Simulation summary

molybdenum (Im-3m), W_Mo-H_i pair, 108-site supercell, pair separation 3.62 Å, 1 common host neighbor, H coordinated by 4 Mo; DFT (r2SCAN); minimum H-Mo distance 1.83 Å